Calculated properties

* SrCa2Au3 (P4/mmm), (110)-oriented surface, 10.3 Å thick layer: r²SCAN+SOC calculated E_gap 0.00 eV